Computed values

dolomite-type MgCdC2O6, -1.5% [11-20] uniaxial strain / TASK / calculated smallest direct gap 6.401 eV